Computed values

Calculations on rock-salt LaAs [Fm$\bar{3}$m] with LDA yield an isotropic shear modulus μ (Hill approximation) of 46.51 GPa, a Hill Young's modulus E$_H$ of 116.1 GPa, an elastic constant C$_{11}$ of 184.4 GPa, an elastic constant C$_{12}$ of 22.96 GPa and an elastic constant C$_{44}$ of 31.60 GPa.

Calculations on SiGe [P3m1] with PBEsol yield an isotropic shear modulus μ (Hill approximation) of 56.27 GPa, a Hill Young's modulus E$_H$ of 137.2 GPa, an elastic constant C$_{11}$ of 163.9 GPa, an elastic constant C$_{12}$ of 47.10 GPa and an elastic constant C$_{13}$ of 31.77 GPa.

With PBE, we obtain for Sr$_2$TiVTe$_6$ [P$\bar{3}$m1] a cell volume per atom of 31.2 A^3/atom.

With PBEsol, we obtain for TaNb2N3 [C2/m] (at 7.5 GPa) a density of states N(E) averaged over approximately E$_F$ ± 0.4 eV of 0.401 states/eV per atom.